DFT results

Calculations on trigonal Ag2TeI6 in P-31m with rVV10 yield an elastic constant C33 of 24.67 GPa, an elastic constant C44 of 3.24 GPa and a Poisson's ratio (Hill average) of 0.359. Calculations on La6IrTe2 in P-62m with GGA-PBEsol yield an elastic constant C33 of 94.60 GPa, an elastic constant C44 of 38.46 GPa, a Poisson's ratio (Hill average) of 0.264, a longitudinal speed of sound in a polycrystal of 3.519 km/s, a transverse speed of sound in a polycrystal of 1.992 km/s and an elastic Debye temperature of 214.2 K. Calculations on hexagonal Zr4InGeN2 in P-6m2 with GGA-PBEsol yield an elastic constant C33 of 243.3 GPa, an elastic constant C44 of 102.8 GPa, a Poisson's ratio (Hill average) of 0.276, a longitudinal speed of sound in a polycrystal of 5.967 km/s, a transverse speed of sound in a polycrystal of 3.320 km/s and an elastic Debye temperature of 434.5 K. Calculations on trigonal Pt4PdCu7 in P-3m1 with HSE12s yield an elastic constant C33 of 265.4 GPa, an elastic constant C44 of 47.25 GPa and a Poisson's ratio (Hill average) of 0.330. Calculations on Hf2TiTe6 in R-3 with rVV10 yield an elastic constant C33 of 40.74 GPa, an elastic constant C44 of 14.15 GPa and a Poisson's ratio (Hill average) of 0.243. With GGA-PBEsol, we obtain for tetragonal Cu8Al in I4/mmm an elastic constant C33 of 197.0 GPa, an elastic constant C44 of 92.09 GPa, a Poisson's ratio (Hill average) of 0.343, a longitudinal speed of sound in a polycrystal of 5.267 km/s, a transverse speed of sound in a polycrystal of 2.574 km/s and an elastic Debye temperature of 380.1 K. Calculations on rhombohedral Zr4Ti2NbN7 in R-3m with GGA-PBEsol yield an elastic constant C33 of 457.8 GPa, an elastic constant C44 of 206.3 GPa and a Poisson's ratio (Hill average) of 0.255. With GGA-PBEsol, we obtain for Rb2NiCl5 in I4mm an elastic constant C33 of 19.57 GPa, an elastic constant C44 of 8.13 GPa, a largest spin moment on one atom of 0.648 μB, a Poisson's ratio (Hill average) of 0.287, a longitudinal speed of sound in a polycrystal of 2.750 km/s and a transverse speed of sound in a polycrystal of 1.502 km/s. With GGA-PBEsol, we obtain for rhombohedral Mg4Au3Cu in R-3m an elastic constant C33 of 164.9 GPa, an elastic constant C44 of 28.32 GPa, a Poisson's ratio (Hill average) of 0.340, a longitudinal speed of sound in a polycrystal of 3.748 km/s, a transverse speed of sound in a polycrystal of 1.847 km/s and an elastic Debye temperature of 241.2 K. Calculations on tetragonal Zr2PdAl in P4/mmm with GGA-PBEsol yield an elastic constant C33 of 198.8 GPa, an elastic constant C44 of 84.58 GPa, a Poisson's ratio (Hill average) of 0.305, a longitudinal speed of sound in a polycrystal of 5.277 km/s, a transverse speed of sound in a polycrystal of 2.792 km/s and an elastic Debye temperature of 353.9 K. With GGA-PBEsol, we obtain for tetragonal SrRu2GeAs in I4mm an elastic constant C33 of 118.6 GPa, an elastic constant C44 of 60.56 GPa, a Poisson's ratio (Hill average) of 0.237, a longitudinal speed of sound in a polycrystal of 4.827 km/s, a transverse speed of sound in a polycrystal of 2.835 km/s and an elastic Debye temperature of 352.9 K. With GGA-PBEsol, we obtain for RuRh3 in I4/mmm an elastic constant C33 of 494.4 GPa, an elastic constant C44 of 229.6 GPa, a Poisson's ratio (Hill average) of 0.245, a longitudinal speed of sound in a polycrystal of 6.663 km/s, a transverse speed of sound in a polycrystal of 3.871 km/s and an elastic Debye temperature of 537.6 K. As measured, Rh0.75Ru0.25 (alloy, Fm-3m) has a Debye temperature of 396.9 K (calorimetric, from 1.4 to 4.2 K data, low-temperature specific heat). With HSE, we obtain for hexagonal YIr3Al2 in P6/mmm an elastic constant C33 of 347.5 GPa, an elastic constant C44 of 95.24 GPa, a Poisson's ratio (Hill average) of 0.266, a longitudinal speed of sound in a polycrystal of 5.292 km/s, a transverse speed of sound in a polycrystal of 2.989 km/s and an elastic Debye temperature of 387.0 K. With r²SCAN, we obtain for VCd3Ga3 in R-3m an elastic constant C33 of 143.5 GPa, an elastic constant C44 of 35.07 GPa, a Poisson's ratio (Hill average) of 0.269, a longitudinal speed of sound in a polycrystal of 4.435 km/s, a transverse speed of sound in a polycrystal of 2.492 km/s and an elastic Debye temperature of 310.7 K. Calculations on tetragonal SrPt3Ga4 in P4/mmm with BEEF-vdW yield an elastic constant C33 of 112.3 GPa, an elastic constant C44 of 23.87 GPa and a Poisson's ratio (Hill average) of 0.390. With GGA-PBEsol, we obtain for Ca4SnP in P4/mmm an elastic constant C33 of 84.88 GPa, an elastic constant C44 of 16.11 GPa, a Poisson's ratio (Hill average) of 0.261, a longitudinal speed of sound in a polycrystal of 4.920 km/s, a transverse speed of sound in a polycrystal of 2.798 km/s and an elastic Debye temperature of 298.0 K. With GGA-PBEsol, we obtain for trigonal In2GaNSb2 in P3m1 an elastic constant C33 of 112.0 GPa, an elastic constant C44 of 20.05 GPa, a Poisson's ratio (Hill average) of 0.331, a Vickers hardness (empirical estimate) of 3.208 GPa, a longitudinal speed of sound in a polycrystal of 3.739 km/s and a transverse speed of sound in a polycrystal of 1.879 km/s. Calculations on MgLaSn in Fmmm with GGA-PBEsol (remark: doubtful: it relaxed to a cell whose proportions differ from the given one's by over 8%) yield an elastic constant C33 of 112.0 GPa, an elastic constant C44 of 25.40 GPa, a Poisson's ratio (Hill average) of 0.240, a longitudinal speed of sound in a polycrystal of 4.234 km/s, a transverse speed of sound in a polycrystal of 2.476 km/s and an elastic Debye temperature of 269.4 K. With GGA-PBEsol, we obtain for tetragonal Hf4VC5 in I4/mmm an elastic constant C33 of 566.4 GPa, an elastic constant C44 of 173.2 GPa, a Poisson's ratio (Hill average) of 0.200, a longitudinal speed of sound in a polycrystal of 6.561 km/s, a transverse speed of sound in a polycrystal of 4.018 km/s and an elastic Debye temperature of 583.5 K. With HISS, we obtain for rhombohedral Zn3Al3Ga2 in R-3m (remark: doubtful: it relaxed to a cell whose proportions differ from the given one's by over 8%) an elastic constant C33 of 122.5 GPa, an elastic constant C44 of 48.93 GPa, an energy of mixing from Zn3Ga5 and Zn3Al5 in the R-3m structure of 2.552 meV/atom, a Poisson's ratio (Hill average) of 0.261, a longitudinal speed of sound in a polycrystal of 5.021 km/s and a transverse speed of sound in a polycrystal of 2.854 km/s. Calculations on B82-Zr2Al with HSE yield an elastic constant C33 of 202.5 GPa, an elastic constant C44 of 69.19 GPa, a Poisson's ratio (Hill average) of 0.266, a longitudinal speed of sound in a polycrystal of 5.796 km/s, a transverse speed of sound in a polycrystal of 3.274 km/s and an elastic Debye temperature of 396.2 K. With r²SCAN, we obtain for tetragonal Ir2PtAl3 in P4/mmm an elastic constant C33 of 276.6 GPa, an elastic constant C44 of 109.4 GPa, a Poisson's ratio (Hill average) of 0.308, a longitudinal speed of sound in a polycrystal of 5.264 km/s, a transverse speed of sound in a polycrystal of 2.775 km/s and an elastic Debye temperature of 385.0 K. Calculations on tetragonal sodium aluminum iodide in I-4 with GGA-PBEsol yield an elastic constant C33 of 5.74 GPa, an elastic constant C44 of 0.95 GPa, a Poisson's ratio (Hill average) of 0.419, a longitudinal speed of sound in a polycrystal of 1.271 km/s, a transverse speed of sound in a polycrystal of 0.475 km/s and an elastic Debye temperature of 45.06 K. With GGA-PBEsol, we obtain for hexagonal Zr6SnBi2 in P-62m an elastic constant C33 of 149.9 GPa, an elastic constant C44 of 50.80 GPa, a Poisson's ratio (Hill average) of 0.327, a longitudinal speed of sound in a polycrystal of 4.419 km/s, a transverse speed of sound in a polycrystal of 2.242 km/s and an elastic Debye temperature of 263.1 K.